Relaxed structures from a DFT study of Cr on Ga's site at the threading edge (a-type) dislocation in GaN (P63mc)

They can include metastable forms and reference structures, such as a clean host or a free molecule. Learned potentials proposed many of the starting structures, and made any amorphous part.

The defect in the dipole's cell (CrGa339N340, charge -1, net moment 2 μB), relaxed in r2SCAN:
680
Lattice="27.1075 0 -0.0001 1.6682 27.6389 -0.0003 0 0 10.3674" pbc="T T T"
Ga 19.481 0.191 0.004
Ga 22.838 0.229 0.002
Ga 16.119 0.284 0.003
Ga 26.235 0.377 0.001
Ga 12.718 0.481 0.002
Ga 2.537 0.552 0.001
Ga 5.94 0.695 0.001
Ga 9.314 0.669 0.002
Ga 17.84 2.936 -0.001
Ga 21.154 2.908 -0.001
Ga 7.633 3.459 0.001
Ga 13.757 17.233 0
Ga 4.518 17.372 0
Ga 7.614 17.424 0
Ga 10.706 17.377 0.001
Ga 18.465 19.723 0.014
Ga 23.86 19.695 0.012
Ga 26.866 19.931 -0.001
Ga 15.45 19.957 0.002
Ga 2.872 20.083 0
Ga 12.345 20.101 0.002
Ga 6.029 20.167 0.001
Ga 9.196 20.173 0.001
Ga 24.724 22.511 0
Ga 17.555 22.553 0.004
Ga 28.114 22.715 -0.001
Ga 4.327 22.85 -0.001
Ga 14.188 22.762 0
Ga 7.614 22.907 0
Ga 10.891 22.878 0
Ga 19.432 25.133 0.011
Ga 22.846 25.104 0.011
Ga 16.009 25.341 0.005
Ga 26.276 25.275 0.004
Ga 2.573 25.455 0.002
Ga 12.622 25.532 0.002
Ga 5.944 25.588 0.001
Ga 9.28 25.619 0.001
Ga 21.113 22.34 0.059
N 21.167 19.439 1.671
N 18.027 8.429 1.946
N 21.158 8.383 1.945
N 24.295 8.432 1.944
N 14.933 8.566 1.945
N 27.399 8.575 1.943
N 3.313 8.8 1.933
N 11.917 8.78 1.937
N 6.135 9.192 1.885
N 9.094 9.172 1.889
N 19.626 11.177 1.934
N 22.693 11.175 1.934
N 16.587 11.31 1.938
N 25.738 11.307 1.936
N 1.625 11.536 1.936
N 13.598 11.531 1.938
N 4.562 11.828 1.922
N 10.665 11.816 1.924
N 7.618 11.941 1.918
N 21.159 13.919 1.916
N 18.145 14.037 1.925
N 24.177 14.025 1.923
N 15.176 14.288 1.937
N 27.15 14.28 1.935
N 3.021 14.523 1.934
N 12.201 14.522 1.936
N 6.072 14.659 1.933
N 9.158 14.658 1.933
N 19.676 16.716 1.903
N 22.644 16.698 1.9
N 16.751 17.039 1.933
N 25.57 17.017 1.929
N 1.457 17.241 1.939
N 13.76 17.254 1.941
N 4.514 17.383 1.941
N 7.614 17.432 1.942
N 10.71 17.389 1.942
N 18.418 19.782 1.94
N 23.903 19.755 1.937
N 26.889 19.944 1.938
N 15.426 19.972 1.942
N 2.881 20.085 1.945
N 12.335 20.106 1.947
N 6.032 20.164 1.948
N 9.193 20.172 1.948
N 19.482 0.169 1.971
N 22.837 0.202 1.969
N 16.123 0.257 1.97
N 26.234 0.344 1.965
N 12.721 0.45 1.969
N 2.535 0.517 1.966
N 9.315 0.645 1.972
N 5.939 0.671 1.972
N 17.841 2.917 1.963
N 21.153 2.889 1.962
N 24.482 2.948 1.962
N 14.5 3.034 1.965
N 0.747 3.084 1.962
N 11.099 3.234 1.969
N 4.164 3.271 1.968
N 7.634 3.447 1.983
N 19.529 5.626 1.956
N 22.785 5.633 1.955
N 16.268 5.699 1.958
N 26.063 5.717 1.956
N 2.277 5.878 1.959
N 12.971 5.85 1.962
N 9.573 6.122 1.972
N 5.686 6.151 1.969
N 21.127 22.314 2.02
N 17.55 22.544 1.968
N 24.735 22.505 1.964
N 14.182 22.746 1.961
N 28.121 22.695 1.958
N 4.33 22.831 1.957
N 7.613 22.892 1.958
N 10.887 22.864 1.959
N 19.436 25.109 1.982
N 22.845 25.082 1.981
N 26.279 25.247 1.967
N 16.009 25.315 1.97
N 2.574 25.424 1.963
N 12.622 25.508 1.966
N 5.942 25.563 1.964
N 9.279 25.597 1.966
Ga 19.756 18.54 2.496
Ga 22.564 18.517 2.495
Ga 19.49 2.019 2.594
Ga 22.827 2.049 2.593
Ga 16.148 2.107 2.594
Ga 26.197 2.181 2.593
Ga 12.761 2.297 2.595
Ga 2.493 2.358 2.595
Ga 5.925 2.534 2.598
Ga 9.335 2.509 2.599
Ga 21.157 4.731 2.591
Ga 17.88 4.76 2.591
Ga 24.443 4.787 2.59
Ga 0.657 4.919 2.59
Ga 14.582 4.876 2.591
Ga 4.048 5.112 2.593
Ga 11.209 5.077 2.594
Ga 7.644 5.319 2.632
Ga 16.432 7.537 2.592
Ga 19.578 7.466 2.591
Ga 22.742 7.472 2.59
Ga 25.896 7.554 2.59
Ga 1.898 7.699 2.59
Ga 13.334 7.677 2.592
Ga 4.907 7.91 2.588
Ga 10.323 7.888 2.591
Ga 21.159 10.216 2.587
Ga 18.069 10.264 2.589
Ga 24.253 10.267 2.588
Ga 15.023 10.406 2.59
Ga 27.307 10.413 2.589
Ga 3.196 10.638 2.585
Ga 12.031 10.623 2.587
Ga 6.115 10.977 2.585
Ga 9.112 10.963 2.586
Ga 19.623 13 2.581
Ga 22.694 12.998 2.58
Ga 16.593 13.144 2.585
Ga 25.732 13.139 2.584
Ga 1.607 13.378 2.585
Ga 13.615 13.376 2.587
Ga 4.58 13.638 2.588
Ga 10.645 13.629 2.589
Ga 7.615 13.739 2.589
Ga 21.156 15.725 2.568
Ga 24.187 15.844 2.573
Ga 18.133 15.859 2.575
Ga 15.19 16.133 2.586
Ga 27.135 16.122 2.584
Ga 3.022 16.35 2.589
Ga 12.199 16.351 2.591
Ga 6.075 16.477 2.591
Ga 9.152 16.477 2.591
Ga 16.859 18.881 2.593
Ga 25.459 18.854 2.59
Ga 1.371 19.076 2.588
Ga 13.842 19.091 2.59
Ga 4.476 19.212 2.59
Ga 10.747 19.219 2.591
Ga 7.614 19.261 2.59
Ga 19.19 21.509 2.582
Ga 23.094 21.471 2.579
Ga 26.499 21.745 2.581
Ga 15.796 21.78 2.584
Ga 2.71 21.909 2.586
Ga 12.5 21.933 2.588
Ga 5.986 21.996 2.589
Ga 9.241 22.005 2.589
Ga 21.136 24.182 2.604
Ga 24.607 24.333 2.592
Ga 17.671 24.376 2.593
Ga 28.023 24.522 2.59
Ga 14.271 24.581 2.592
Ga 4.287 24.665 2.59
Ga 7.617 24.73 2.591
Ga 10.93 24.702 2.592
Ga 22.83 26.943 2.595
Ga 19.455 26.971 2.596
Ga 26.234 27.085 2.593
Ga 16.051 27.159 2.594
Ga 2.535 27.259 2.593
Ga 5.932 27.408 2.593
Ga 9.29 27.447 2.594
Ga 12.65 27.356 2.594
Ga 7.609 8.43 2.707
N 19.701 18.492 4.435
N 22.617 18.469 4.431
N 21.158 4.746 4.549
N 17.884 4.775 4.55
N 24.441 4.806 4.548
N 0.65 4.941 4.548
N 16.44 7.533 4.537
N 19.58 7.466 4.538
N 22.74 7.474 4.537
N 25.888 7.552 4.535
N 1.877 7.69 4.529
N 13.353 7.665 4.532
N 4.872 7.886 4.518
N 10.356 7.863 4.521
N 7.607 8.16 4.507
N 21.159 10.207 4.529
N 18.064 10.251 4.531
N 24.257 10.256 4.529
N 15.016 10.387 4.531
N 27.314 10.396 4.529
N 3.203 10.619 4.526
N 12.022 10.601 4.528
N 6.128 10.941 4.503
N 9.099 10.925 4.505
N 19.616 12.984 4.518
N 22.7 12.982 4.517
N 16.576 13.121 4.525
N 25.748 13.117 4.523
N 1.623 13.356 4.528
N 13.598 13.352 4.53
N 4.595 13.617 4.521
N 10.63 13.607 4.523
N 7.614 13.719 4.518
N 21.155 15.702 4.495
N 18.112 15.831 4.508
N 24.207 15.816 4.505
N 15.176 16.108 4.53
N 27.148 16.099 4.527
N 3.034 16.332 4.53
N 12.187 16.332 4.532
N 6.08 16.464 4.53
N 9.147 16.463 4.531
N 25.461 18.832 4.526
N 16.856 18.856 4.531
N 1.372 19.062 4.536
N 13.842 19.075 4.538
N 4.477 19.206 4.539
N 10.747 19.211 4.54
N 7.614 19.256 4.539
N 2.709 21.92 4.55
N 5.986 22.005 4.549
N 9.242 22.013 4.549
N 19.491 2.041 4.558
N 16.148 2.132 4.558
N 22.828 2.075 4.556
N 26.197 2.213 4.554
N 12.76 2.326 4.561
N 2.492 2.391 4.558
N 9.332 2.531 4.569
N 5.925 2.556 4.569
N 14.588 4.893 4.551
N 4.043 5.136 4.557
N 11.213 5.1 4.559
N 7.639 5.325 4.594
N 19.185 21.527 4.564
N 23.097 21.493 4.559
N 15.797 21.789 4.556
N 26.497 21.758 4.553
N 12.502 21.941 4.551
N 21.135 24.196 4.583
N 17.668 24.407 4.564
N 24.608 24.367 4.562
N 14.269 24.606 4.558
N 28.024 24.553 4.555
N 4.289 24.69 4.554
N 7.617 24.749 4.554
N 10.929 24.721 4.555
N 19.454 26.995 4.566
N 22.831 26.967 4.566
N 26.236 27.12 4.558
N 16.047 27.191 4.561
N 2.537 27.293 4.557
N 5.934 27.435 4.559
N 12.646 27.383 4.561
N 9.289 27.47 4.561
Ga 19.667 16.698 5.149
Ga 22.653 16.681 5.147
Ga 19.481 0.191 5.187
Ga 22.839 0.23 5.186
Ga 16.119 0.284 5.187
Ga 26.236 0.379 5.185
Ga 12.717 0.482 5.186
Ga 2.537 0.553 5.185
Ga 5.94 0.696 5.185
Ga 9.314 0.669 5.185
Ga 17.84 2.937 5.183
Ga 21.154 2.908 5.183
Ga 24.483 2.972 5.182
Ga 0.748 3.115 5.181
Ga 14.498 3.059 5.182
Ga 4.166 3.307 5.181
Ga 11.096 3.267 5.182
Ga 7.633 3.459 5.184
Ga 19.53 5.634 5.18
Ga 22.785 5.643 5.179
Ga 16.271 5.705 5.178
Ga 26.061 5.729 5.176
Ga 2.275 5.889 5.171
Ga 12.972 5.858 5.173
Ga 9.561 6.145 5.17
Ga 5.7 6.178 5.168
Ga 18.027 8.421 5.181
Ga 21.158 8.379 5.18
Ga 24.295 8.427 5.179
Ga 14.935 8.549 5.181
Ga 27.397 8.561 5.179
Ga 3.308 8.776 5.177
Ga 11.922 8.754 5.18
Ga 6.165 9.136 5.156
Ga 9.061 9.115 5.158
Ga 19.622 11.166 5.178
Ga 22.696 11.165 5.177
Ga 16.578 11.292 5.18
Ga 25.747 11.291 5.178
Ga 1.635 11.513 5.177
Ga 13.587 11.506 5.178
Ga 4.58 11.799 5.174
Ga 10.646 11.786 5.175
Ga 7.617 11.915 5.173
Ga 21.158 13.906 5.171
Ga 18.133 14.018 5.176
Ga 24.188 14.007 5.174
Ga 15.161 14.264 5.177
Ga 27.164 14.257 5.176
Ga 3.037 14.501 5.179
Ga 12.185 14.499 5.181
Ga 6.078 14.643 5.18
Ga 9.15 14.641 5.18
Ga 16.744 17.015 5.178
Ga 25.576 16.995 5.176
Ga 1.463 17.224 5.182
Ga 13.754 17.235 5.183
Ga 4.519 17.372 5.183
Ga 7.613 17.424 5.184
Ga 10.705 17.377 5.184
Ga 18.455 19.75 5.162
Ga 23.863 19.725 5.157
Ga 26.873 19.936 5.184
Ga 15.441 19.962 5.187
Ga 2.874 20.084 5.184
Ga 12.342 20.102 5.185
Ga 6.03 20.167 5.184
Ga 9.195 20.174 5.185
Ga 21.121 22.32 5.224
Ga 24.727 22.526 5.188
Ga 17.555 22.564 5.19
Ga 28.116 22.718 5.183
Ga 14.187 22.764 5.184
Ga 4.328 22.85 5.183
Ga 7.614 22.908 5.184
Ga 10.89 22.879 5.184
Ga 19.433 25.132 5.195
Ga 22.846 25.105 5.194
Ga 16.008 25.345 5.189
Ga 26.278 25.28 5.188
Ga 2.574 25.456 5.185
Ga 12.621 25.533 5.186
Ga 5.944 25.589 5.184
Ga 9.28 25.62 5.185
Ga 21.166 19.238 5.297
N 26.233 0.343 7.149
N 2.534 0.517 7.149
N 17.841 2.917 7.147
N 21.153 2.889 7.146
N 24.482 2.947 7.145
N 14.501 3.034 7.149
N 0.747 3.083 7.146
N 19.529 5.626 7.14
N 22.785 5.633 7.139
N 16.268 5.698 7.142
N 26.063 5.717 7.14
N 12.971 5.85 7.146
N 2.277 5.878 7.143
N 18.027 8.429 7.129
N 21.158 8.383 7.128
N 24.295 8.432 7.128
N 14.933 8.566 7.129
N 27.399 8.575 7.127
N 3.313 8.8 7.117
N 11.917 8.78 7.121
N 6.135 9.192 7.069
N 9.094 9.172 7.073
N 19.626 11.177 7.118
N 22.693 11.176 7.117
N 16.587 11.31 7.122
N 25.738 11.307 7.12
N 1.625 11.536 7.12
N 13.598 11.531 7.122
N 4.562 11.828 7.105
N 10.666 11.816 7.107
N 7.618 11.941 7.101
N 21.159 13.921 7.1
N 18.145 14.037 7.11
N 24.177 14.023 7.108
N 15.176 14.288 7.121
N 27.149 14.28 7.118
N 3.021 14.523 7.118
N 12.201 14.522 7.119
N 6.072 14.659 7.116
N 9.158 14.658 7.117
N 19.675 16.72 7.073
N 22.646 16.699 7.069
N 16.753 17.038 7.119
N 25.569 17.016 7.115
N 1.456 17.241 7.122
N 13.76 17.254 7.124
N 4.514 17.383 7.125
N 7.614 17.432 7.125
N 10.71 17.389 7.126
N 21.169 19.48 7.111
N 23.901 19.747 7.09
N 18.421 19.774 7.097
N 26.893 19.946 7.123
N 15.423 19.974 7.127
N 2.882 20.085 7.129
N 12.334 20.106 7.131
N 6.032 20.165 7.131
N 9.193 20.172 7.132
N 14.183 22.746 7.145
N 28.121 22.695 7.142
N 4.33 22.831 7.141
N 7.613 22.892 7.141
N 10.887 22.864 7.143
N 2.573 25.424 7.147
N 5.942 25.563 7.148
N 9.28 25.597 7.149
N 19.482 0.168 7.154
N 22.836 0.202 7.152
N 16.123 0.257 7.154
N 12.722 0.449 7.153
N 9.315 0.645 7.156
N 5.939 0.671 7.155
N 11.099 3.234 7.153
N 4.164 3.271 7.151
N 7.634 3.447 7.167
N 9.573 6.122 7.156
N 5.686 6.151 7.153
N 21.129 22.313 7.187
N 17.556 22.539 7.156
N 24.729 22.499 7.154
N 19.436 25.108 7.165
N 22.845 25.081 7.164
N 26.278 25.245 7.152
N 16.01 25.313 7.154
N 12.622 25.508 7.15
Ga 21.156 15.728 7.748
Ga 19.706 18.517 7.744
Ga 22.619 18.491 7.737
Ga 19.49 2.019 7.777
Ga 22.827 2.049 7.776
Ga 16.148 2.107 7.777
Ga 26.196 2.181 7.777
Ga 12.761 2.296 7.779
Ga 2.493 2.358 7.779
Ga 5.925 2.534 7.782
Ga 9.335 2.509 7.783
Ga 21.157 4.731 7.775
Ga 17.88 4.76 7.775
Ga 24.443 4.787 7.774
Ga 0.657 4.919 7.773
Ga 14.582 4.876 7.774
Ga 4.049 5.111 7.776
Ga 11.21 5.077 7.778
Ga 7.644 5.319 7.816
Ga 16.432 7.537 7.776
Ga 19.578 7.466 7.774
Ga 22.742 7.472 7.774
Ga 25.896 7.554 7.774
Ga 1.898 7.699 7.774
Ga 13.334 7.677 7.776
Ga 4.907 7.91 7.772
Ga 10.323 7.888 7.774
Ga 21.159 10.216 7.771
Ga 18.069 10.264 7.773
Ga 24.252 10.267 7.772
Ga 15.023 10.406 7.774
Ga 27.307 10.413 7.772
Ga 3.196 10.638 7.769
Ga 12.031 10.623 7.771
Ga 6.115 10.977 7.769
Ga 9.112 10.963 7.77
Ga 19.624 13 7.766
Ga 22.693 12.998 7.765
Ga 16.593 13.144 7.77
Ga 25.732 13.138 7.769
Ga 1.607 13.378 7.769
Ga 13.616 13.376 7.77
Ga 4.58 13.638 7.772
Ga 10.645 13.629 7.773
Ga 7.615 13.739 7.772
Ga 24.185 15.84 7.761
Ga 18.135 15.857 7.763
Ga 15.19 16.133 7.77
Ga 27.135 16.122 7.768
Ga 3.022 16.349 7.773
Ga 12.199 16.351 7.774
Ga 6.075 16.477 7.774
Ga 9.152 16.477 7.775
Ga 16.858 18.885 7.767
Ga 25.461 18.859 7.763
Ga 1.373 19.075 7.773
Ga 13.841 19.09 7.775
Ga 4.476 19.212 7.774
Ga 10.747 19.219 7.775
Ga 7.614 19.261 7.774
Ga 19.204 21.491 7.757
Ga 23.076 21.45 7.755
Ga 26.497 21.746 7.765
Ga 15.797 21.781 7.767
Ga 2.71 21.909 7.77
Ga 12.5 21.933 7.772
Ga 5.986 21.996 7.772
Ga 9.241 22.005 7.773
Ga 21.136 24.177 7.778
Ga 24.604 24.328 7.776
Ga 17.674 24.373 7.777
Ga 28.023 24.522 7.774
Ga 14.271 24.581 7.775
Ga 4.287 24.665 7.774
Ga 7.617 24.73 7.775
Ga 10.93 24.702 7.775
Ga 22.83 26.942 7.779
Ga 19.456 26.97 7.779
Ga 26.233 27.083 7.777
Ga 16.052 27.158 7.778
Ga 2.534 27.259 7.777
Ga 5.932 27.408 7.777
Ga 9.29 27.447 7.777
Ga 12.65 27.356 7.778
Ga 7.609 8.43 7.891
N 19.491 2.041 9.742
N 16.148 2.131 9.742
N 22.828 2.074 9.74
N 26.196 2.212 9.738
N 12.76 2.325 9.744
N 2.492 2.39 9.742
N 21.158 4.746 9.732
N 17.884 4.775 9.733
N 24.441 4.806 9.731
N 0.65 4.941 9.732
N 14.588 4.893 9.735
N 4.042 5.136 9.741
N 11.213 5.1 9.743
N 16.44 7.533 9.721
N 19.58 7.466 9.722
N 22.74 7.473 9.721
N 25.888 7.552 9.719
N 1.877 7.69 9.713
N 13.353 7.665 9.716
N 4.872 7.886 9.702
N 10.356 7.863 9.705
N 7.607 8.16 9.691
N 21.159 10.207 9.713
N 18.064 10.251 9.714
N 24.257 10.255 9.713
N 15.017 10.388 9.715
N 27.313 10.397 9.713
N 3.203 10.619 9.709
N 12.023 10.601 9.712
N 6.127 10.941 9.687
N 9.099 10.925 9.689
N 19.616 12.982 9.702
N 22.7 12.98 9.701
N 16.579 13.124 9.709
N 25.745 13.12 9.707
N 1.623 13.356 9.711
N 13.6 13.352 9.714
N 4.595 13.617 9.705
N 10.63 13.607 9.707
N 7.614 13.72 9.702
N 21.155 15.695 9.674
N 18.13 15.838 9.695
N 24.19 15.823 9.692
N 15.18 16.107 9.713
N 27.145 16.097 9.71
N 3.032 16.332 9.714
N 12.189 16.332 9.716
N 6.079 16.464 9.714
N 9.148 16.463 9.715
N 19.741 18.484 9.666
N 22.583 18.462 9.657
N 25.449 18.826 9.706
N 16.872 18.852 9.711
N 1.367 19.061 9.72
N 13.848 19.073 9.723
N 4.475 19.206 9.723
N 10.749 19.211 9.724
N 7.614 19.256 9.723
N 23.082 21.453 9.748
N 15.798 21.786 9.739
N 26.497 21.754 9.736
N 2.708 21.919 9.733
N 12.503 21.94 9.735
N 5.986 22.005 9.732
N 9.243 22.012 9.733
N 17.672 24.399 9.748
N 24.603 24.356 9.747
N 14.27 24.604 9.742
N 28.023 24.551 9.739
N 4.288 24.689 9.738
N 7.617 24.749 9.738
N 10.93 24.721 9.739
N 19.454 26.994 9.75
N 22.831 26.965 9.749
N 26.235 27.116 9.742
N 16.048 27.188 9.745
N 2.536 27.292 9.74
N 5.934 27.435 9.743
N 12.647 27.382 9.745
N 9.289 27.469 9.744
N 9.333 2.53 9.753
N 5.925 2.555 9.752
N 7.639 5.325 9.778
N 19.196 21.497 9.75
N 21.134 24.196 9.763
Cr 21.174 19.589 10.199
Ga 6.165 9.136 10.339
Ga 9.061 9.115 10.342
Ga 24.483 2.972 10.365
Ga 0.747 3.114 10.365
Ga 14.499 3.059 10.366
Ga 4.166 3.307 10.365
Ga 11.096 3.266 10.366
Ga 19.53 5.634 10.363
Ga 22.785 5.643 10.363
Ga 16.271 5.705 10.362
Ga 26.061 5.728 10.36
Ga 2.275 5.889 10.355
Ga 12.972 5.858 10.357
Ga 9.561 6.144 10.354
Ga 5.7 6.178 10.352
Ga 18.027 8.421 10.364
Ga 21.158 8.379 10.363
Ga 24.295 8.427 10.363
Ga 14.936 8.55 10.365
Ga 27.397 8.562 10.363
Ga 3.308 8.776 10.361
Ga 11.922 8.754 10.363
Ga 19.622 11.165 10.362
Ga 22.697 11.164 10.361
Ga 16.579 11.294 10.363
Ga 25.746 11.292 10.362
Ga 1.635 11.513 10.361
Ga 13.587 11.506 10.362
Ga 4.58 11.799 10.358
Ga 10.646 11.786 10.359
Ga 7.617 11.915 10.357
Ga 21.158 13.905 10.354
Ga 18.137 14.024 10.358
Ga 24.184 14.012 10.357
Ga 15.162 14.263 10.361
Ga 27.163 14.257 10.36
Ga 3.036 14.501 10.363
Ga 12.185 14.499 10.364
Ga 6.078 14.643 10.363
Ga 9.151 14.641 10.364
Ga 19.694 16.712 10.354
Ga 22.626 16.695 10.352
Ga 16.752 17.01 10.359
Ga 25.569 16.989 10.357
Ga 1.46 17.223 10.366
